First-principles data

ωB97M-V/SMD//B3LYP-D4 gives the cleavage by aqueous H3PO4 of the Zr–N bond in a Zr(OH)3-NH2 cluster modeling the oxidized surface of zirconium nitride (explicit solvation by 3 further H2O, 1 mol dm⁻³ etchant, mechanism in which the metal first coordinates the new ligand) (remark: this method missed its lab check; the change with temperature is unreliable; the metal has fewer neighbors than in many solids, so may react far more easily than its film; the metal may hold too few waters; ωB97M-V's barriers on metals are below measured ones) a Gibbs energy barrier at 80 °C (largest rise from the reactants or any minimum reached first) of 48.2 kJ/mol, a log10 of the Eyring rate per bond in s⁻¹ (80 °C, 1 mol/L of etchant) of 5.7, a Gibbs energy barrier at 160 °C (largest rise from the reactants or any minimum reached first) of 49.8 kJ/mol and a log10 of the Eyring rate per bond in s⁻¹ (160 °C, 1 mol/L of etchant) of 6.9.
ωB97M-V/SMD//B3LYP-D4 predicts that the silicon nitride wet-etch step in which aqueous F⁻ with NH4⁺ breaks the Si-N bond of the model cluster Si(NH2)3-NH2 (associative mechanism, 3 additional explicit waters, preformed etchant complex at 1 mol/L) (remark: this method missed its lab check; the change with temperature is unreliable; ωB97M-V's Si-N barriers are far below those from measured etch rates) has a Gibbs energy barrier at 80 °C (largest rise from the reactants or any minimum reached first) of 47.5 kJ/mol and a log10 of the Eyring rate per bond in s⁻¹ (80 °C, 1 mol/L of preassociated etchant) of 5.8.
ωB97M-V/SMD//B3LYP-D4 gives aqueous Si–N bond cleavage in Si(OH)3-N(SiH3)2 (Si3N4 cluster model) by H2O with the assistance of H3PO4 (with 3 extra explicit water molecules and 1 M etchant, via an associative route) (remark: this method missed its lab check; the change with temperature is unreliable; ωB97M-V's Si-N barriers are far below those from measured etch rates) a Gibbs energy barrier at 80 °C (largest rise from the reactants or any minimum reached first) of 88.8 kJ/mol, a log10 of the Eyring rate per bond in s⁻¹ (80 °C, 1 mol/L of etchant) of -0.3, a Gibbs energy barrier at 160 °C (largest rise from the reactants or any minimum reached first) of 106.5 kJ/mol and a log10 of the Eyring rate per bond in s⁻¹ (160 °C, 1 mol/L of etchant) of 0.1.
ωB97M-V/SMD//B3LYP-D4 gives the aqueous wet-etch step in which water breaks the Si-Br bond of the post-halogen-etch silicon model cluster SiH(SiH3)2-Br (associative reaction in pure water with 3 more waters included explicitly) (remark: this method missed its lab check; the change with temperature is unreliable; rough, as its top isn't a saddle) a Gibbs energy barrier at 80 °C (largest rise from the reactants or any minimum reached first) of 30.6 kJ/mol, a log10 of the Eyring rate per bond in s⁻¹ (80 °C, in pure water) of 8.3, a Gibbs energy barrier at 160 °C (largest rise from the reactants or any minimum reached first) of 41.9 kJ/mol and a log10 of the Eyring rate per bond in s⁻¹ (160 °C, in pure water) of 7.9.
ωB97M-V/SMD//B3LYP-D4 predicts that the aqueous oxidation of the Si-Si bond of Si(AsH2)(SiH3)(OH)-SiH3 (a cluster model of silicon with arsenic) by H2O2 (3 further explicit waters, etchant at 1 mol/L, multistep oxidation) (remark: this method missed its lab check; the change with temperature is unreliable) has a Gibbs energy barrier at 80 °C (largest rise from the reactants or any minimum reached first) of 120.1 kJ/mol and a log10 of the Eyring rate per bond in s⁻¹ (80 °C, 1 mol/L of etchant) of -4.9.
ωB97M-V/SMD//B3LYP-D4 gives Si–N bond scission by aqueous HF/H3PO4 in the SiN_x model cluster Si(NH2)2(OH)-NHSiH3 (associative mechanism, 3 additional explicit waters, preformed etchant complex at 1 mol/L) (remark: this method missed its lab check; the change with temperature is unreliable; the vibrations don't confirm a saddle; probably overstates the barrier, as another protonated group would leave first; ωB97M-V's Si-N barriers are far below those from measured etch rates) a Gibbs energy barrier at 80 °C (largest rise from the reactants or any minimum reached first, even off the path) of 70.1 kJ/mol, a log10 of the Eyring rate per bond in s⁻¹ (80 °C, 1 mol/L of preassociated etchant) of 2.5, a Gibbs energy barrier at 160 °C (largest rise from the reactants or any minimum reached first, even off the path) of 71.3 kJ/mol and a log10 of the Eyring rate per bond in s⁻¹ (160 °C, 1 mol/L of preassociated etchant) of 4.4.
ωB97M-V/SMD//B3LYP-D4 predicts that aqueous-phase scission of the germanium–oxygen bond in GeF3-OGe(OH)3 (a molecular model for GeO2) by the HF2⁻ ion (with 3 extra explicit water molecules and 1 M etchant, via an associative route) (remark: this method missed its lab check; the change with temperature is unreliable) has a Gibbs energy barrier at 80 °C (largest rise from the reactants or any minimum reached first, even off the path) of 48.0 kJ/mol and a log10 of the Eyring rate per bond in s⁻¹ (80 °C, 1 mol/L of etchant) of 5.8.
ωB97M-V/SMD//B3LYP-D4 gives the aqueous cleavage of the Hf-O bond of Hf(OH)3-OY(OH)2(H2O) (a cluster model of doped or mixed HfO2) by HCl (3 further explicit waters, etchant at 1 mol/L, its parts already together, a path on which the metal first binds the new group) (remark: this method missed its lab check; the change with temperature is unreliable; the metal has fewer neighbors than in many solids, so may react far more easily than its film; the metal may hold too few waters; ωB97M-V's barriers on metals are below measured ones; forms with a further bridge, which can be much lower, were left out) a Gibbs energy barrier at 80 °C (largest rise from the reactants or any minimum reached first) of 81.2 kJ/mol and a log10 of the Eyring rate per bond in s⁻¹ (80 °C, 1 mol/L of preassociated etchant) of 0.9.
ωB97M-V/SMD//B3LYP-D4 gives the Si-C bond-breaking step in the aqueous etch of Si(OSiH3)3-CH3 (low-k organosilicate glass cluster model) by two HF (associative mechanism, 3 additional explicit waters, preformed etchant complex at 1 mol/L) (remark: this method missed its lab check; the change with temperature is unreliable) a Gibbs energy barrier at 80 °C (largest rise from the reactants or any minimum reached first) of 189.4 kJ/mol and a log10 of the Eyring rate per bond in s⁻¹ (80 °C, 1 mol/L of preassociated etchant) of -15.1.
ωB97M-V/SMD//B3LYP-D4 predicts that the aqueous cleavage of the In-O bond of In(OH)2(H2O)-OIn(OH)2(H2O) (a cluster model of In2O3) by H2O2 (keeping its O-O bond) (3 further explicit waters, etchant at 1 mol/L, a path on which the metal first binds the new group) (remark: this method missed its lab check; the change with temperature is unreliable; the metal has fewer neighbors than in many solids, so may react far more easily than its film; the metal may hold too few waters; ωB97M-V's barriers on metals are below measured ones; forms with a further bridge, which can be much lower, were left out) has a Gibbs energy barrier at 80 °C (largest rise from the reactants or any minimum reached first) of 44.3 kJ/mol and a log10 of the Eyring rate per bond in s⁻¹ (80 °C, 1 mol/L of etchant) of 6.3.
ωB97M-V/SMD//B3LYP-D4 predicts that Si–Si hydrolysis of SiH(SiH3)2-SiH3 (silicon cluster model, aqueous, NH3-assisted) (with 3 extra explicit water molecules and 1 M etchant, via an associative route) (remark: this method missed its lab check; the change with temperature is unreliable) has a Gibbs energy barrier at 80 °C (largest rise from the reactants or any minimum reached first) of 112.3 kJ/mol and a log10 of the Eyring rate per bond in s⁻¹ (80 °C, 1 mol/L of etchant) of -3.7.
ωB97M-V/SMD//B3LYP-D4 predicts that the oxidation of the Ge-H bond in the SiGe cluster model Ge(SiH3)3-H by aqueous peracetic acid (oxidation by a one-step mechanism, 1 mol dm⁻³ etchant, 3 explicit water molecules added) (remark: this method missed its lab check; the change with temperature is unreliable; B3LYP-D4 and ωB97M-V disagree, so the saddle may be misplaced; probably too high, as this functional overestimates saddles with a long O-O bond; ωB97M-V's barriers for Ge and SiGe are far above those from measured etch rates) has a Gibbs energy barrier at 80 °C (largest rise from the reactants or any minimum reached first) of 136.5 kJ/mol and a log10 of the Eyring rate per bond in s⁻¹ (80 °C, 1 mol/L of etchant) of -7.3.
ωB97M-V/SMD//B3LYP-D4 gives the aqueous cleavage of the Si-O bond of Si(OH)2-O in the ring Si(OH)2O(SiH2O)3 (a cluster model of SiO2) by HF (with 3 extra explicit water molecules and 1 M etchant, via an associative route) (remark: this method missed its lab check; the change with temperature is unreliable) a Gibbs energy barrier at 80 °C (largest rise from the reactants or any minimum reached first) of 67.1 kJ/mol and a log10 of the Eyring rate per bond in s⁻¹ (80 °C, 1 mol/L of etchant) of 2.9.
ωB97M-V/SMD//B3LYP-D4 gives the aqueous cleavage of the Si-O bond of Si(CH2Cl)(OH)2-OSiH3 (a cluster model of a low-k film or a silane's monolayer) by acid hydrolysis with H3O⁺ (with 3 extra explicit water molecules and 1 M etchant, via an associative route) (remark: this method missed its lab check; the change with temperature is unreliable; probably too high, as the hydronium must stay beside the bond) a Gibbs energy barrier at 80 °C (largest rise from the reactants or any minimum reached first) of 105.5 kJ/mol, a log10 of the Eyring rate per bond in s⁻¹ (80 °C, 1 mol/L of etchant) of -2.7, a Gibbs energy barrier at 160 °C (largest rise from the reactants or any minimum reached first) of 122.6 kJ/mol and a log10 of the Eyring rate per bond in s⁻¹ (160 °C, 1 mol/L of etchant) of -1.8.
ωB97M-V/SMD//B3LYP-D4 predicts that the aqueous cleavage of the Si-O bond of Si(NHSiH3)(OSiH3)(OH)-OSiH3 (a cluster model of silicon oxynitride) by H3PO4 (3 further explicit waters, etchant at 1 mol/L, associative path) (remark: this method missed its lab check; the change with temperature is unreliable) has a Gibbs energy barrier at 80 °C (largest rise from the reactants or any minimum reached first) of 79.0 kJ/mol, a log10 of the Eyring rate per bond in s⁻¹ (80 °C, 1 mol/L of etchant) of 1.2, a Gibbs energy barrier at 160 °C (largest rise from the reactants or any minimum reached first) of 98.0 kJ/mol and a log10 of the Eyring rate per bond in s⁻¹ (160 °C, 1 mol/L of etchant) of 1.1.
ωB97M-V/SMD//B3LYP-D4 gives the aqueous Si(OH)3-CH2SiH3 + H3O⁺ acid hydrolysis reaction (Si–C cleavage, cluster model of SiC or SiCO) (6 extra explicit H2O, [etchant] = 1 M, direct route, no adduct) (remark: this method missed its lab check; the change with temperature is unreliable; probably too high, as the hydronium must stay beside the bond) a Gibbs energy barrier at 80 °C (largest rise from the reactants or any minimum reached first) of 167.8 kJ/mol, a log10 of the Eyring rate per bond in s⁻¹ (80 °C, 1 mol/L of etchant) of -11.9, a Gibbs energy barrier at 160 °C (largest rise from the reactants or any minimum reached first) of 183.1 kJ/mol and a log10 of the Eyring rate per bond in s⁻¹ (160 °C, 1 mol/L of etchant) of -9.1.
ωB97M-V/SMD//B3LYP-D4 predicts that HF-induced Si–Cl bond rupture in Si(OH)3-Cl in aqueous media (3 extra explicit H2O, [etchant] = 1 M, direct route, no adduct) (remark: this method missed its lab check; the change with temperature is unreliable) has a Gibbs energy barrier at 80 °C (largest rise from the reactants or any minimum reached first) of 55.7 kJ/mol and a log10 of the Eyring rate per bond in s⁻¹ (80 °C, 1 mol/L of etchant) of 4.6.
ωB97M-V/SMD//B3LYP-D4 predicts that the aqueous cleavage of the Si-F bond of Si(OSiH3)3-F (a cluster model of fluorinated SiO2) by water (helped by NH4⁺) (with 3 extra explicit water molecules and 1 M etchant, via an associative route) (remark: this method missed its lab check; the change with temperature is unreliable) has a Gibbs energy barrier at 80 °C (largest rise from the reactants or any minimum reached first) of 93.4 kJ/mol and a log10 of the Eyring rate per bond in s⁻¹ (80 °C, 1 mol/L of etchant) of -1.0.
ωB97M-V/SMD//B3LYP-D4 gives the aqueous cleavage of the Ga-O bond of Ga(OH)2(H2O)-OGa(OH)2(H2O) (a cluster model of Ga2O3) by NH2OH (by its O) (3 further explicit waters, etchant at 1 mol/L, a path on which the metal first binds the new group) (remark: this method missed its lab check; the change with temperature is unreliable; the metal has fewer neighbors than in many solids, so may react far more easily than its film; the metal may hold too few waters; ωB97M-V's barriers on metals are below measured ones; forms with a further bridge, which can be much lower, were left out) a Gibbs energy barrier at 80 °C (largest rise from the reactants or any minimum reached first) of 36.6 kJ/mol and a log10 of the Eyring rate per bond in s⁻¹ (80 °C, 1 mol/L of etchant) of 7.5.
ωB97M-V/SMD//B3LYP-D4 predicts that the aqueous cleavage of the Si-O bond of Si(CH3)-O at a corner of the cage Si4O6, whose other corners bear H (a cluster model of a low-k organosilicate) by acid hydrolysis with H3O⁺ (3 extra explicit H2O, [etchant] = 1 M, direct route, no adduct) (remark: this method missed its lab check; the change with temperature is unreliable; probably too high, as the hydronium must stay beside the bond) has a Gibbs energy barrier at 80 °C (largest rise from the reactants or any minimum reached first) of 88.7 kJ/mol, a log10 of the Eyring rate per bond in s⁻¹ (80 °C, 1 mol/L of etchant) of -0.3, a Gibbs energy barrier at 160 °C (largest rise from the reactants or any minimum reached first) of 102.8 kJ/mol and a log10 of the Eyring rate per bond in s⁻¹ (160 °C, 1 mol/L of etchant) of 0.6.
ωB97M-V/SMD//B3LYP-D4 predicts that the cleavage of the Si–Cl bond in the SiH2(SiH3)–Cl cluster model of halogen-etched silicon by OH⁻ in aqueous solution (3 extra explicit H2O, [etchant] = 1 M, direct route, no adduct) (remark: this method missed its lab check; the change with temperature is unreliable; rough, as its top isn't a saddle) has a Gibbs energy barrier at 80 °C (largest rise from the reactants or any minimum reached first) of 37.4 kJ/mol and a log10 of the Eyring rate per bond in s⁻¹ (80 °C, 1 mol/L of etchant) of 7.3.
ωB97M-V/SMD//B3LYP-D4 gives F⁻-mediated aqueous Si–N bond hydrolysis in the Si(OH)3-NHSiH3 cluster model of SiN_x (3 extra explicit H2O, [etchant] = 1 M, direct route, no adduct) (remark: this method missed its lab check; the change with temperature is unreliable; ωB97M-V's Si-N barriers are far below those from measured etch rates) a Gibbs energy barrier at 80 °C (largest rise from the reactants or any minimum reached first) of 85.7 kJ/mol and a log10 of the Eyring rate per bond in s⁻¹ (80 °C, 1 mol/L of etchant) of 0.2.
ωB97M-V/SMD//B3LYP-D4 gives the aqueous cleavage of the In-O bond of In(OH)2(H2O)-OSn(OH)3 (a cluster model of an oxide of In, Ga, Zn or Sn, such as IGZO or ITO) by HF2⁻ (explicit solvation by 3 further H2O, 1 mol dm⁻³ etchant, mechanism in which the metal first coordinates the new ligand) (remark: this method missed its lab check; the change with temperature is unreliable; rough, as its top isn't a saddle; the metal has fewer neighbors than in many solids, so may react far more easily than its film; the metal may hold too few waters; ωB97M-V's barriers on metals are below measured ones; forms with a further bridge, which can be much lower, were left out) a Gibbs energy barrier at 80 °C (largest rise from the reactants or any minimum reached first) of 33.4 kJ/mol and a log10 of the Eyring rate per bond in s⁻¹ (80 °C, 1 mol/L of etchant) of 7.9.
ωB97M-V/SMD//B3LYP-D4 gives Ge-Te bond breaking by HF(aq) in GeTe modeled as a GeH2(OH)-TeGeH3 cluster (with 3 extra explicit water molecules and 1 M etchant, via an associative route) (remark: this method missed its lab check; the change with temperature is unreliable) a Gibbs energy barrier at 80 °C (largest rise from the reactants or any minimum reached first) of 74.2 kJ/mol and a log10 of the Eyring rate per bond in s⁻¹ (80 °C, 1 mol/L of etchant) of 1.9.